DFT results

[PBE] trigonal SiC (silicon carbide) [P3m1] (remark: doubtful: it includes the strain energy of another functional's geometry): energy relative to the P63mc structure = 0.95 meV/atom
[vdW-DF-cx] ZnS [P63/mmc]: energy relative to the P63mc structure = 181.4 meV/atom